DFT results

Crystal; Case; Theory; Remark; Result
vacuum-separated ZrO2 (001) slab containing 6 cation planes and constructed from the antipolar orthorhombic structure (space group Pbca); indexed on a 10.1 × 5.3 × 5.1 Å cell, bare, doped with 2 Y for Zr and 1 O vacancy per 53 Å² cell, dopants in the middle layers; r²SCAN+rVV10; "not checked against measurements; the doped film is only metastable; includes a rearrangement of a face"; "energy to dissolve bixbyite Y2O3 in the host and precipitate monoclinic ZrO2 0.340 eV per Y; unsigned change in vacuum-level step relative to the undoped film 0.42 eV"
unsupported ultrathin film of rutile-phase GeO2 (P42/mnm) consisting of 6 cation planes parallel to (110); 2×1 cell, bare, doped with 2 Y for Ge and 1 O vacancy per 36 Å² cell, dopants in the middle layers; PBEsol on r²SCAN+rVV10 geometries; not checked against measurements; "solution energy (taking up bixbyite Y2O3 and giving off rutile GeO2) 1.151 eV per Y; unsigned change in vacuum-level step relative to the undoped film 0.40 eV"
unsupported ultrathin film of rutile-phase TiO2 (P42/mnm) consisting of 6 cation planes parallel to (110); 2×1 cell, bare, doped with 1 Y for Ti and 1 interstitial H per 38 Å² cell, dopants in the middle layers; PBEsol on r²SCAN+rVV10 geometries; not checked against measurements; "solution energy (taking up bixbyite Y2O3 and H2O and giving off rutile TiO2) 0.664 eV per Y; unsigned change in vacuum-level step relative to the undoped film 0.42 eV"
a free-standing (111) film of 6 cation layers cut from cubic (fluorite, Fm-3m) CeO2; 1×2 cell, bare, doped with 2 Y for Ce and 1 O vacancy per 102 Å² cell, dopants in the middle layers; r²SCAN+rVV10; not checked against measurements; "solution energy (taking up bixbyite Y2O3 and giving off fluorite CeO2) 0.361 eV per Y; unsigned change in vacuum-level step relative to the undoped film 0.12 eV"